First-principles data

Task: estimate the rev-vdW-DF2//r2SCAN+rVV10 result for the reaction Mo(MeCp)(CO)2(NO) → Mo(MeCp)(CO)(NO)* + CO* (Mo(MeCp)(CO)2(NO) = dicarbonyl(methylcyclopentadienyl)(nitrosyl)molybdenum) on bare TiN(100) (1.16 nm² cell) (remark: r2SCAN+rVV10 missed its lab check on barriers).
Answer: barrier height measured from the adsorbed state 1.01 eV and saddle-point energy relative to the isolated reactants -1.27 eV

Q: What does r2SCAN+rVV10 give for the reaction O-Ru(EtCp)* + O3 → O-Ru(EtCpO3)* (oxidant's insertion; following O-H* + Ru(EtCp)(dmpd) → O-Ru(EtCp)* + Hdmpd; the grafted Ru is bonded to one O and one OH of the surface; dmpd = 2,4-dimethylpentadienyl) on OH-terminated α-cristobalite SiO2(101), 4.9 single SiOH/nm² (1.63 nm² surface cell) (remark: not checked against measurements; a spin crossing wasn't calculated; its electronic state is in doubt; one determinant describes ozone poorly; the surface has already gained unpaired spins)?
A: The ΔE‡ (from the adsorbed state) is 0.77 eV and the overall activation energy, largest rise from any state to a later one is 0.77 eV.

Task: estimate the rev-vdW-DF2//r2SCAN+rVV10 result for the etch step *AlCl + *Cl → AlCl2(g) (the Al is an adatom, and takes Cl from the terrace) on Al(111) with 0.9 Cl per nm² on its terrace (1.10 nm² cell) (remark: not checked against measurements; the saddle may be that of another motion).
Answer: forward activation energy 0.04 eV and E_a,rev (from the adsorbed products) 0.33 eV

Q: What does ωB97M-V//r2SCAN+rVV10 with a CCSD(T) cluster correction give for the reaction H* + H* → H2(g) (recombinative desorption; both atoms leave one Si atom) with both atoms from the first of two neighbouring top atoms that aren't dimerised (SiH-H and SiH-H) on strained Si(001)-2x1:H (+3.0% in-plane, negative for compression) (2.51 nm² surface cell) (remark: r2SCAN+rVV10 missed its lab check on barriers; the saddle may be that of another motion)?
A: The activation energy barrier (E_a) is 2.11 eV and the activation energy of the reverse reaction starting from the adsorbed products is 0.00 eV.

Task: estimate the ωB97M-V//r2SCAN+rVV10 result for the ligand transfer Cl* + HCOOH → HCOO* + HCl, which hands HCOO to a top Co atom (originally bonded to 5 Cl) on (10-14) surface of CoCl2 (1.49 nm² surface cell) (remark: r2SCAN+rVV10 missed its lab check on barriers).
Answer: barrier height measured from the adsorbed state 1.02 eV, ΔE_TS (relative to the separated reactants) 0.13 eV, E_a,rev (from the adsorbed products) 0.12 eV and E_a,overall (largest rise from any state to a later one, incl. desorption) 1.31 eV

Task: estimate the HSE06-D3(BJ)//r2SCAN+rVV10 result for the etch step (*GeH)(*Si)2Si(OH) + H2O(g) → (*Si)2Si(OH)2 + *GeH2 (H2O breaking the Si-Ge dimer bond) on Si0.5Ge0.5(100)-(2×1), with one H on each dimer atom (at the Si that starts bonded to O at 1.66, Si at 2.35, Si at 2.36 and Ge at 2.47 Å, whose 2.47 Å bond breaks, 1.22 nm² cell) (remark: r2SCAN+rVV10 missed its lab check on barriers; one random arrangement of the alloy).
Answer: barrier height ΔE‡ above the adsorbed pre-reaction complex 1.18 eV, ΔE_TS vs. isolated reactants 0.76 eV and ΔE‡_rev 1.65 eV

Q: What does ωB97M-V//r2SCAN+rVV10 give for the reaction O-H* + GaCl3 → O-GaCl2* + HCl (first ligand exchange) on hydroxylated wurtzite ZnO(0001), with 5.6 bridging OH per nm² (1.08 nm² cell) (remark: r2SCAN+rVV10 missed its lab check on barriers; the polar slab has an unscreened field; the saddle may be that of another motion)?
A: The activation barrier from an intermediate is 2.00 eV, the energy of the transition state above the separated reactants is -1.89 eV, the reverse reaction barrier measured from an intermediate is 1.31 eV and the E_a,overall incl. desorption (largest energy increase from any state to a later one) is 2.49 eV.

Task: estimate the RPBE//r2SCAN+rVV10 result for the reaction Si (adatom) + Ga (top layer) → Si (top layer) + Ga (adatom) (an adatom's exchange into the top layer) on clean GaSb(110) (1.58 nm² cell) (remark: not checked against measurements).
Answer: activation barrier from an intermediate 0.61 eV and backward reaction barrier 1.32 eV

Task: estimate the r2SCAN+rVV10 result for the ligand transfer F* + AlCl(CH3)2 → Cl* + AlF(CH3)2, which hands Cl to a top Al atom (originally bonded to 3 O and 3 F; already with 1 Cl in place of as many F) on fluorinated α-Al2O3 (0001) surface with an F coverage of 15.3 nm⁻² (1.37 nm² surface cell) (remark: this method missed its lab check on barriers; a lower path may exist; a surface atom is also pulled from its site).
Answer: barrier height measured from the adsorbed state 1.39 eV, ΔE_TS (relative to the separated reactants) 0.98 eV and E_a,rev (from an intermediate) 0.59 eV

Q: What does r2SCAN+rVV10 give for the reaction PH3 → PH2* + H* on bare (100)-oriented Ge surface reconstructed into a p(2×2) pattern of tilted dimers (1.28 nm² supercell) (remark: this method missed its lab check on barriers; a lower path may exist)?
A: The barrier height measured from the adsorbed state is 0.62 eV and the saddle-point energy relative to the isolated reactants is -0.42 eV.

Task: estimate the rev-vdW-DF2 on r2SCAN+rVV10 geometries result for the reaction Al-N + H2O → Al-OH + H-N of one molecule with one Al-N bond in non-crystalline Al3O3N (cleavage of one 1.87 Å bond chosen for a low-lying transition state, between an attacked Al bonded to 2 O and 2 N and a leaving N bonded to 4 Al at 82°, 110° and 156° to the cleaved bond) (remark: barely checked against measurements; a learned potential made the glass; other bonds change too; probably about 0.2 eV too low, to judge by coupled cluster on molecules; the search is unsure in glasses with a metal).
Answer: E_a (from the molecule's lowest state next to the bond) 0.48 eV

Task: estimate the rev-vdW-DF2//r2SCAN+rVV10 result for the reaction InMe3 → InMe2* + Me* (InMe3 = trimethylindium) at a full inhibitor layer of aniline (bound by aniline → C6H6N* + ½ H2; 2.6 per nm²) on bare Mo(110) (1.54 nm² cell) (remark: not checked against measurements; an unconfirmed saddle; its electronic state is in doubt).
Answer: barrier height measured from the adsorbed state 1.92 eV

Task: estimate the ωB97M-V//r2SCAN+rVV10 result for the reaction Mo(CO)5* + H2 → Mo(CO)5(H2) (which leaves the surface) on β-Si3N4(0001) with 6.0 OH and 6.0 NH per nm², carrying the product of Mo(CO)6 → Mo(CO)5* + CO (1.50 nm² supercell) (remark: not checked against measurements; the saddle may be that of another motion; the slab has a lower form).
Answer: barrier height measured from the adsorbed state 0.59 eV and saddle-point energy relative to the isolated reactants 0.49 eV

Task: estimate the r2SCAN+rVV10 result for the reaction B(C2H5)3(g) → B(C2H5)2* + C2H5* (dissociative adsorption; B(C2H5)2 goes to the N atom and C2H5 to the Ga atom) at two top atoms that surface each other across a trough (bare Ga and bare N) on clean GaN (10-10) facet (1.32 nm² surface cell) (remark: this method missed its lab check on barriers).
Answer: ΔE‡ (from the adsorbed state) 0.55 eV, energy of the transition state above the separated reactants -1.09 eV, backward reaction barrier 0.79 eV and overall activation energy, largest rise from any state to a later one 0.55 eV

Q: What does r2SCAN+rVV10 give for the reaction MoO2Cl2 → MoO2Cl2* (between the inhibitors) at a full inhibitor layer of butanethiol (bound by BuSH → C4H9S* + ½ H2; 5.7 per nm²), less one molecule per cell, on bare ruthenium(0001) (1.57 nm² supercell) (remark: not checked against measurements; the adsorbed precursor is ionized, so this holds only at about one per cell; the top may be a constrained point on the way into the layer)?
A: The barrier height measured from the adsorbed state is 0.46 eV.

Task: estimate the PBE0-D3(BJ) on r2SCAN+rVV10 geometries result for the reaction Si-F + HF → Si-F + HF of one molecule with one Si-F bond in Si36F8O68 model of FSG (SiOF) containing 7 atom % F (reaction at the bond whose TS lies lowest of those examined) (remark: barely checked against measurements; the glass is a bond-switching model; probably about 0.2 eV too low, to judge by coupled cluster on molecules).
Answer: E_a (from the molecule's lowest state next to the bond) 1.50 eV

Q: What does rev-vdW-DF2//r2SCAN+rVV10 give for the etch step CF4(g) → CF3 (on 1 Ir) + F (on 1 Ir) (CF4 breaking its C-F bond) on adsorbate-free Ir(111) (1.02 nm² surface cell) (remark: not checked against measurements)?
A: The barrier height measured from the adsorbed state is 2.09 eV, the ΔE_TS (relative to the separated reactants) is 1.95 eV, the backward reaction barrier is 2.03 eV and the overall energy barrier (largest energy rise from any state to any later state) is 2.09 eV.

Task: estimate the r2SCAN+rVV10 result for the reaction O-H* + Hf(OtBu)4 → O-Hf(OtBu)3* + tBuOH (first ligand exchange) on hydroxylated monoclinic HfO2(-111) with 2.3 terminal and 2.3 bridging OH/nm² (1.31 nm² surface cell) (remark: this method missed its lab check on barriers; a higher saddle may lie on the way; crowded by its periodic images).
Answer: ΔE‡ (from the adsorbed state) 1.17 eV, energy of the transition state above the separated reactants -2.28 eV and activation energy of the reverse reaction starting from the adsorbed products 0.40 eV

Q: What does r2SCAN on r2SCAN+rVV10 geometries give for the reaction Si-N + H2O → Si-OH + H-N of one molecule with one Si-N bond in non-crystalline Hf2Si2O5N2 (one typical 1.7 Å Si–N bond, bonded neighbours: 2 O and 2 N for the target Si, 3 Si for the outgoing N, whose back-bonds lie at 122° and 123° to the bond) (remark: barely checked against measurements; a learned potential made the glass; other bonds change too; probably about 0.2 eV too low, to judge by coupled cluster on molecules; the search is unsure in glasses with a metal; the highest of 2 saddles; includes the molecule's move from another atom, where it may react more easily; the attacked bond doesn't fully break; a higher saddle may lie on the way)?
A: The E_a (from the molecule's lowest state next to the bond) is 2.74 eV.

Q: What does rev-vdW-DF2//r2SCAN+rVV10 give for the reaction NH2* + Hacac → acac* + NH3 (Hacac = acetylacetone (enol)) on AlN(0001), with NH2 on three in four of the top Al atoms and NH3 on the rest (1.00 nm² cell) (remark: r2SCAN+rVV10 missed its lab check on barriers; from a constrained structure, not a true saddle; the polar slab has an unscreened field)?
A: The barrier height measured from the adsorbed state is 3.85 eV and the saddle-point energy relative to the isolated reactants is 3.33 eV.

Task: estimate the r2SCAN+rVV10 result for the reaction SiMe3(NMe2) → C5H14NSi* + H* (by C-H scission; SiMe3(NMe2) = (dimethylamino)trimethylsilane) on model ruthenium native oxide, disordered RuO2 on Ru(0001), OH density 3.8 per nm² (1.57 nm² supercell) (remark: this method missed its lab check on barriers; includes a change of the surface's moments; includes a rearrangement of the surface; one patch of a glass that a learned potential made).
Answer: barrier height measured from the adsorbed state 1.34 eV